1. monoclinic barium zinc oxide Ba₂ZnO₃ (C2/c, no. 15): r2SCAN meta-GGA VB1–VB2 splitting 0.00 eV
2. Co2PdRhSe6 (R3): HSE06 hybrid DFT theoretical Eg 0.00 eV
3. tetragonal Ti-Co-Ag compound Ti₄CoAg (P4/mmm, no. 123): r2SCAN meta-GGA net spin moment 0.09 μ_B/atom
4. monoclinic Ag-Zn-Al compound AgZn₄Al₅ (C2/m, no. 12): r2SCAN meta-GGA Zn–Al nearest-neighbor distance 2.75 angstrom, Ag–Al nearest-neighbor distance 2.78 angstrom
5. cubic Ba-Ca-Pd compound BaCa₃Pd (Pm-3m, no. 221): r2SCAN meta-GGA R(450 nm) 53 %, R(550 nm) 48 %, R(633 nm) 56 %, R(650 nm) 57 %
6. monoclinic barium bismuth fluoride BaBiF₅ (C2/c, no. 15): HSE06 hybrid DFT theoretical Eg 5.87 eV
7. KDy(SO4)2·H2O (P21/c): r2SCAN meta-GGA stiffness matrix element C44 32.4 GPa, stiffness matrix element C55 29.6 GPa, stiffness matrix element C66 18.1 GPa, stiffness matrix element C15 2.0 GPa, stiffness matrix element C25 4.7 GPa, stiffness matrix element C35 11.6 GPa
8. monoclinic cesium potassium cerium bromide CsK₂CeBr₈ (P2/m, no. 10): r2SCAN+rVV10 average Bader volume of Cs 39.0 Å3, average Bader volume of K 21.3 Å3, average Bader volume of Ce 18.7 Å3, average Bader volume of Br 38.6 Å3
9. orthorhombic Ni-Pt-Cu compound Ni₃Pt₄Cu (Pmma, no. 51): r2SCAN meta-GGA density of states at the Fermi level 0.89 per eV per atom
10. hexagonal Ta₄C₂SbAs (P-6m2, no. 187): r2SCAN meta-GGA average Bader charge of Ta 1.53 e, average Bader charge of C -2.01 e, average Bader charge of Sb -0.85 e, average Bader charge of As -1.23 e
11. tetragonal Rh-Ir-Cu compound Rh₁₂Ir₃Cu (P4/mmm, no. 123): r2SCAN meta-GGA Drude plasma energy ħΩ_p 5.54 eV, √⟨v_F²⟩ 3.74 ×10⁵ m/s, product of resistivity and mean free path 6.56 ×10⁻¹⁶ Ω m², min. plasma freq. 4.53 eV, largest principal plasma frequency 5.99 eV, product of bulk resistivity and mean free path (ρ0λ) along the optimal axis 5.76 ×10⁻¹⁶ Ω m²
12. cubic copper zirconium tungsten sulfide Cu₆ZrWS₈ (F-43m, no. 216): r2SCAN meta-GGA band gap pressure coefficient 16.4 meV/GPa, theoretical change in band gap per unit volumetric strain -0.70 eV, bulk modulus 42.7 GPa
13. monoclinic LiTeF₅ (Cc, no. 9): r2SCAN shifted to the HSE06 gap long-wavelength refractive index 1.52, optical dielectric constant 2.30, n(589 nm) 1.53, birefringence Δn at long wavelengths 0.087, Δn(589 nm) 0.093, V-number 48
14. orthorhombic Y-Pd-Au compound YPd₆Au₅ (Cmmm, no. 65): r2SCAN meta-GGA Pd–Au nearest-neighbor distance 2.79 angstrom, Y–Pd nearest-neighbor distance 2.85 angstrom
15. tetragonal Ba-La-Ag compound BaLa₂Ag₃ (P4/mmm, no. 123): r2SCAN meta-GGA width of the hyperbolic frequency range 0.00 eV, average interband dielectric loss factor ε″ over the 800–2500 nm band 23
16. monoclinic actinium neptunium oxide AcNpO₄ (C2/c, no. 15): r2SCAN shifted to the HSE06 gap E_onset (direct absorption, α = 1/μm) 3.02 eV, theoretical absorption onset relative to the band gap 0.15 eV, E_onset (direct absorption, α = 10/μm) 3.96 eV, linear absorption coefficient (direct transitions, 589 nm) 0.00 per μm, ideal solar conversion efficiency of a 0.5 micron thick PV cell without phonon-assisted absorption 4.2 %